Computed values

LAK on r2SCAN geometries run on 4H polytype of SiC (P6₃mc) in which titanium occupies 1.56% of the silicon sites (7.6×10²⁰ dopants per cm³), neutral dopants periodically arranged on quasi-cubic sites (4 C neighbors, symmetry 3m), undoped lattice constants from r2SCAN, SOC omitted (remark: not checked against measurements; another form is close in energy, and other methods may prefer it) finished: band centre of the lowest Ti d band within the conduction band, measured from the valence band maximum = 3.16 eV, E_min(Ti d, CB) − E_VBM = 2.97 eV, top of the lowest resonant Ti d band in the CB, measured from the VBM = 3.54 eV, filling of the lowest Ti d level in the conduction band = 0.0 %, localization on Ti of the lowest Ti d level in the CB = 66 %